At the r2SCAN+rVV10 level, CGeSi4 (Cm) shows a density of states within about 0.2 eV of the Fermi level of 0.050 states/eV per atom. At the AM05 level, the K-Na-Sn-Bi compound KNaSn2Bi2 (P4mm) shows a density of states within about 0.2 eV of the Fermi level of 0.445 states/eV per atom. According to TM, the Cu-Al compound CuAl7 (P-1) has a density of states within about 0.2 eV of the Fermi level of 0.353 states/eV per atom. At the PBEsol+SOC level, Na2MoBr6 (sodium molybdenum bromide) (R-3) (uniaxial [11-20] strain of -3%) shows a density of states within about 0.2 eV of the Fermi level of 0.591 states/eV per atom, a largest spin moment on one atom of 1.685 μB and a largest orbital moment on one atom, in size of 0.152 μB.